Calculated properties

- rearranged form of amorphous HfO2 with F, then modified (added HF: 6.7 per nm²), recoil ejection of HfF5 from the surface, 12.83 eV outward recoil normal to the surface applied to all of HfF5 including shared ligands, one trajectory, 2 Hf-F and 3 F-Hf bonds to the surface, Hf 1.62 Å below the highest atom, A = 1.19 nm², T = 0 K: r2SCAN molecular dynamics (remark: may be off, as the trajectory didn't conserve energy well; a learned potential made the glass) out-of-plane translational kinetic energy of the HfF5 group at time 17.8 fs 10.82 eV, out-of-plane translational kinetic energy of the HfF5 group at time 37.3 fs 8.58 eV, out-of-plane translational kinetic energy of the HfF5 group at time 58.3 fs 7.63 eV, out-of-plane translational kinetic energy of the HfF5 group at time 79.3 fs 7.31 eV, out-of-plane translational kinetic energy of the HfF5 group at time 101.8 fs 6.90 eV, out-of-plane translational kinetic energy of the HfF5 group at time 125.8 fs 6.46 eV